{"compound": "rhombohedral Al3GaO8Zn2", "space_group": "R-3m, No. 166", "system": "-1.2% (0001) biaxial strain", "method": "GGA-PBEsol", "energy relative to the unstrained cell [meV/atom]": 3.621, "mean in-plane stress, positive in tension [GPa]": -5.066}